Calculated properties

According to r²SCAN, BeS [P42/mnm] has an elastic constant C33 of 199.3 GPa, an elastic constant C44 of 56.42 GPa, a Hill-averaged Poisson ratio of 0.271, a polycrystalline longitudinal elastic wave velocity vl of 8.290 km/s, a shear sound speed (polycrystalline) of 4.645 km/s and a ΘD (elastic) of 622.3 K.
According to HSE06, Zn3Mg2STe4 [R3m] (at the lattice parameters of Cd3Mg2STe4) (remark: without LO-TO splitting) has a highest phonon wavenumber at q = 0 (without LO–TO splitting) of 322 1/cm.
At the PET-OMat-S (machine-learned potential) level, B2PAs [P-4m2] ((100) in-plane biaxial strain of -1.5%) (remark: without LO-TO splitting) shows a highest phonon wavenumber at q = 0 (without LO–TO splitting) of 765 1/cm.
At the PBEsol level, Cd3BeS2Se2 [R3m] (remark: without LO-TO splitting) shows a highest phonon wavenumber at q = 0 (without LO–TO splitting) of 587 1/cm.
According to r²SCAN, In5P2AsN2 [R3m] (remark: without LO-TO splitting) has a highest phonon wavenumber at q = 0 (without LO–TO splitting) of 538 1/cm.
According to LDA, NiCo3 [Pm-3m] has a magnetic moment per atom of 1.36 μ_B/atom.
According to HSE06+D3(BJ), Ga4TeSeS2 [Cm] (-1% biaxial strain in the (100) plane) has a lowest zone-center optical phonon frequency (negative if imaginary) of 59.94 1/cm.
According to HSE06, hexagonal WC [P-6m2] (ε_[0001] = +0.8%, uniaxial) has a density of states within about 0.2 eV of the Fermi energy of 0.083 states/eV per atom, an energy relative to the unstrained structure of 2.012 meV/atom and a longitudinal stress in uniaxial tension (+) or compression (−) of 7.847 GPa.
According to r2SCAN+SOC, TaNb5AsBi5 [Imm2] (remark: doubtful: it includes the strain energy of another functional's geometry) has a formation energy per atom of 0.19 eV/atom.
At the PBEsol level, BaInSiF [P4/nmm] shows an elastic constant C33 of 55.01 GPa, an elastic constant C44 of 16.33 GPa, a Hill-averaged Poisson ratio of 0.307, a polycrystalline longitudinal elastic wave velocity vl of 3.694 km/s, a shear sound speed (polycrystalline) of 1.949 km/s and a ΘD (elastic) of 228.1 K.
According to SOGGA, Pd4AuSn [C2/m] (ε_[001] = -1.5%, uniaxial) has a density of states within about 0.2 eV of the Fermi energy of 0.433 states/eV per atom, an energy relative to the unstrained structure of 1.743 meV/atom and a longitudinal stress in uniaxial tension (+) or compression (−) of -2.410 GPa.
According to rVV10, Ag2ZnSiS2TeSe [Cm] (remark: doubtful: it includes the strain energy of another functional's geometry) has a formation energy per atom of -0.35 eV/atom.
According to HSE06, CaCoCu2 [R3m] has a theoretical band gap of 0.00 eV.
According to LDA, SnCd3SSe3 [R3m] has a density of states within about 0.2 eV of the Fermi energy of 0.136 states/eV per atom.
At the HSE06 level, Sr2Cd4AlInSi2 [C2] (at 1 GPa) shows a theoretical band gap of 0.00 eV.
According to LDA, B5P3AsSb [R3m] (remark: doubtful: the gap is so narrow that the bands may be inverted) has a hole effective mass (harmonic mean over directions) of 0.341 m_0.